First-principles data

Au2CdSnTe4 [I-42m] was studied in DFT-LDA, where its volume equals 31.7 Å^3/atom. SrBa2Zn2Ga2 [R-3m] was studied in r2SCAN+SOC, where its D(E) averaged from about 0.2 eV below to about 0.2 eV above EF equals 0.765 states/eV per atom. Within r2SCAN meta-GGA, Fe3TiSi2 [P-3m1] is found to have a ΔHf of -0.46 eV/atom. Within DFT (PBEsol), RbNaAuBi [Ama2] is found to have a bulk modulus K of 18 GPa. Within SCAN+rVV10, BaHfAu2Ga2 [P-6m2] is found to have a volume of 22.1 Å^3/atom. Within rMS-RPBEl, CeTeCl [P4/nmm] is found to have a D(E) averaged from about 0.2 eV below to about 0.2 eV above EF of 1.796 states/eV per atom, a near-EF spin polarization of 100 % and a maximum site-projected spin moment of 0.957 Bohr magnetons. Within HSE06 hybrid DFT, BeCd2Te3 [Cc] is found to have a volume of 30.3 Å^3/atom. Within HSE06 hybrid DFT, Sc3Se2S [Immm] (uniaxially strained by -1% along [001]) is found to have a theoretical energy band gap of 0.00 eV. ScZr2N3 [P-3m1] was studied in DFT (PBEsol), where its bulk modulus K equals 249 GPa. Within DFT (PBEsol), In2PAs [C2/m] is found to have a bulk modulus K of 55 GPa. CdHg4Te5 [I-4] was studied in PET-OMAD-S (machine-learned potential), where its ΔHf equals -0.18 eV/atom. Li2Al2SeS3 [C2] was studied in PET-OMat-S (machine-learned potential), where its ΔHf equals -1.24 eV/atom. Within r2SCAN meta-GGA, MgCdHg3S5 [R3m] (-4.5% biaxial strain in the (10-10) plane, other dimensions held) is found to have a mean nearest-neighbour distance of 2.438 Å, a smallest first-neighbour distance of magnesium of 2.375 Å and a longest Mg bond length in the first coordination shell of 2.421 Å. Within rev-vdW-DF2, TiZr2Al [I4/mmm] is found to have a volume of 19.4 Å^3/atom. Within LAK, TiW3 [P4/mmm] is found to have a theoretical energy band gap of 0.00 eV. Within PET-OMat-S (machine-learned potential), Sn4GePb3 [Pmm2] (remark: without LO-TO splitting) is found to have a highest-frequency Γ mode without LO–TO splitting of 181 1/cm. Li2RbPSe2S2 [Fmm2] was studied in DFT (PBEsol), where its conduction-band effective mass equals 0.58 m_0. Within vdW-DF2, InSb3SeTe5 [R3m] (on the lattice of BiSb3SeTe5) is found to have a theoretical energy band gap of 0.26 eV. TaNb3AsBi3 [Pmm2] (ε = +2.4% along [010], all other strain components zero) was studied in optPBE-vdW, where its D(E) averaged from about 0.2 eV below to about 0.2 eV above EF equals 0.331 states/eV per atom, its E_strain equals 6.333 meV per atom and its uniaxial tensile stress (negative in compression) equals 3.837 GPa. Within r2SCAN meta-GGA, MgAu2SnSSe3 [Cm] (remark: without LO-TO splitting) is found to have a highest-frequency Γ mode without LO–TO splitting of 341 1/cm. Within DFT (PBEsol), Rb2PdF2IBr [Pm] is found to have a vt (polycrystal) of 1.090 km s⁻¹ and an elastic Debye temperature θD of 119.5 K. Within AM05, Tl2ZnGeS4 [I-42m] is found to have a theoretical energy band gap of 0.61 eV. Within r2SCAN meta-GGA, Ca2FeCo3Si2P2 [C2] (under biaxial strain of +1.2% in the (001) plane) is found to have a volume of 14.5 Å^3/atom. BeOsSn [I4mm] was studied in HSE06 hybrid DFT, where its theoretical min. direct gap equals 1.611 eV and its direction-averaged hole mass mh (harmonic mean) equals 0.178 m_0.